Simulation summary

Ti_i in amorphous HfAl2O5, charge state +3, EF at midgap, averaged over the lowest-energy site of each cell by HSE06 on r2SCAN geometries (remark: not checked against measurements; a learned potential made the glass; the glass settled further in some cells) → insertion energy relative to an isolated Ti atom -7.89 eV
amorphous In-Zn oxide (In:Zn = 1:5), Zn atom (bonded to 4 O; 3.38 Å from the defect) at interstitial H (charge +1; as a hydroxyl; nearest metals Zn at 2.3 Å, Zn at 2.4 Å, Zn at 2.5 Å, Zn at 2.5 Å and Zn at 2.8 Å) by LAK on r2SCAN geometries (remark: such values missed their lab check; a learned potential made the glass) → C_Q (e²qQ/h) of ⁶⁷Zn 14.3 MHz
α-Al2O3 (R-3c), Hf on Al's site next to interstitial H, charge -1, spin 1/2, about C1 symmetry, nucleus: O with 4 Al at 1.84 to 1.98 Å, 3.2 Å from the atom with the most spin by PBEsol on HSE06 geometries → isotropic ¹⁷O HFCC -50.0 MHz, A_dip(¹⁷O) (A∥ = A_iso + 2A_dip) -1.71 MHz, electric quadrupole interaction constant eQV_zz/h of O-17 2.26 MHz, net spin within the atom's Voronoi cell 0.037 electrons
cyclo[C(CH2CH3)CH2CH2CH2CH2]* → cyclo[C(CH2CH3)CH2CH2CH2CH]* + H* on Ir(100) by rev-vdW-DF2 (remark: not checked against measurements) → ΔrE for separately adsorbed species -0.77 eV
RuF3 adsorbed on the Al/Ru termination of RuAl(110) by detailed balance with unit sticking on rev-vdW-DF2 (remark: this method missed its lab check on binding energies) → lg(k_des/s⁻¹) at T = 200 °C -37.2, lg(k_des/s⁻¹) at T = 300 °C -27.4, lg(k_des/s⁻¹) at T = 400 °C -20.5
monoclinic HfO2 (P21/c), S on O's site next to S on O's site, charge -1, spin 1/2, on the O site with 3 Hf at a mean 2.08 Å and the O site with 3 Hf at a mean 2.08 Å, about C1 symmetry, nucleus: S with 4 Hf at 2.43 to 2.89 Å and 4 O at 2.65 to 2.74 Å, part of the defect, 2.45 Å from the atom with the most spin by DD-PBE0 on HSE06 geometries (remark: the isotropic part lacks core polarization) → isotropic ³³S hyperfine constant -1.41 MHz, ³³S axial hyperfine coupling constant b (where A∥ = a + 2b) 0.23 MHz
Hf diffusion along the coincidence interface of Cu(111) with bcc Ta(110), surface cell ratio 14:10, misorientation 10.2°, Ta strain ε1 = 3.1%, ε2 = -2.7% by r²SCAN (remark: this method missed its lab check; an idealized interface) → [-101] diffusion activation energy, migration plus any defect formation 1.72 eV, [1-21] diffusion activation energy, migration plus any defect formation 1.72 eV, activation energy in the easiest direction minus the bulk value 0.07 eV, Ea,gb(min) − Ea,bulk + ΔE_seg -0.35 eV
Ga2O3 with an amorphous structure, O atom (of those within 4 Å) whose 1s level changes most at an O vacancy holding one H (charge +1) by LAK ΔSCF on r2SCAN geometries (remark: not checked against measurements; a learned potential made the glass; without the cell's charged background, about 0.2 eV higher per unit of positive charge; some sites include a lasting rearrangement of the glass) → mean O 1s core-level binding-energy shift over 24 sites (relative to the O mean in the defect-free film) 0.40 eV, ΔBE(O 1s) relative to the O mean in the defect-free film (min of 24 sites) -1.02 eV, maximum ΔEB(O 1s) over 24 sites, referenced to the mean for O in the defect-free film 1.20 eV
fluorinated bixbyite In2O3(111) with 3.4 bridging F per nm², recoil ejection of O from the surface, 7.463 eV recoil of an O lying 0.63 Å below the topmost atom (3 O-In bonds to the surface) at 50° to the outward normal, random open azimuth, 1.78 nm² supercell, 0 K, one trajectory by r2SCAN molecular dynamics → normal kinetic energy of the O atom at 9.05 fs 3.05 eV, normal kinetic energy of the O atom at 17.58 fs 2.92 eV, normal kinetic energy of the O atom at 26.25 fs 1.97 eV, normal kinetic energy of the O atom at 38.73 fs 0.97 eV, normal kinetic energy of the O atom at 54.97 fs 0.43 eV, normal kinetic energy of the O atom at 84.12 fs 0.17 eV
a-InGaZnO (In:Ga:Zn = 3:2:1), O atom (bonded to 1 In, 1 Ga and 2 Zn at 1.89 to 2.13 Å), defect-free, melt-quenched sample 8 by r2SCAN with semicore states (remark: such values missed their lab check; a learned potential made the glass) → ¹⁷O C_Q 2.58 MHz
a-HfO2 between two W(110) contacts (6.2 extra O/nm²), W atom (bonded to 1 N at 2.08 Å, 1 O at 2.37 Å and 6 W at 2.65 to 3.23 Å; bonded to the added N; in the electrode's outer plane) at N on O's site (1.3 Å outside the electrode's outer plane) in a stack by LAK ΔSCF on r2SCAN geometries (remark: atoms' shifts narrowly missed their lab check; one small model of the interface; the stack has a lower, rebuilt form) → W 4f CLS vs. the same atom with the defect absent -0.01 eV
reaction Ni(dmap)2* + H* → Ni(dmap)* + Hdmap* on Al-terminated Ni2Al3(10-11), Hdmap: 1-dimethylamino-2-propanol, dmap: 1-dimethylamino-2-propoxide by harmonic transition-state theory on r2SCAN+rVV10//rev-vdW-DF2 (remark: the same calculation in rev-vdW-DF2 missed its lab check on barriers; the barrier may be far too high, as the path may not begin at the reactant's lowest pose; an earlier saddle may be higher) → log₁₀(k1/s⁻¹), forward step, per site with θ = 1 for each adsorbed reactant, T = 200 °C -8.0, log₁₀(k1/s⁻¹), forward step, per site with θ = 1 for each adsorbed reactant, T = 300 °C -4.2, log₁₀(k1/s⁻¹), forward step, per site with θ = 1 for each adsorbed reactant, T = 400 °C -1.6, common logarithm of the rate constant of the back reaction in s⁻¹ per site, at 300 °C and unit coverages 4.1
alpha-cristobalite SiO2 (101) surface carrying 4.9 × 10¹⁴ single silanols/cm², band of the O-H stretch of hydrogen-bonded OH bonded to Hf and Si (one mode per cell) at the reacting site before the step O-HfI3* + H2O → O-HfI2(OH)* + HI (earlier: HfI4 binds at O-H and loses I as HI), 1.6 nm² per periodic cell by rev-vdW-DF2 (remark: such values missed their lab check in r2SCAN+rVV10) → ω_harm 3341 cm^-1
Co (P63/mmc, hexagonal), pure shear stress on the (11-22) plane in the [11-2-3] direction by r²SCAN (remark: the same calculation in PBEsol missed its lab check; the functionals may not fail in the same way; this functional wrongly puts hcp cobalt above fcc, which may make its peak early; the crystal gives way abruptly) → τ_ideal (true shear stress, first peak) 3.46 GPa
wurtzite GaN (P63mc), Li on Ga's site next to interstitial Be, charge +1, spin 1/2, about Cs symmetry by DD-PBE0 on HSE06 geometries → net spin magnetization summed over all Be sites 0.00 electrons, net spin magnetization summed over all Ga sites -0.01 electrons, net spin magnetization summed over all Li sites 0.03 electrons, net spin magnetization summed over all N sites 0.98 electrons
Sc_Ti defect 1.3 Å beneath the Al-terminated (110) surface of Al3Ti by rev-vdW-DF2 → signed vertical distance of Sc above the clean slab's top atoms -1.09 Å, deviation of the scandium atom from the regular lattice position 0.16 Å, shortest d(Sc–Al) 2.75 Å, Bader charge on Sc 1.14 e, maximum displacement of the host atoms 0.13 Å